DFT results

monoclinic Mg3CaH4N4 (P2, no. 3); DFT (r2SCAN); computed energy gap 2.73 eV
Cd3MoN4 (Pmn21); HISS; atomic volume 14.9 Å³/atom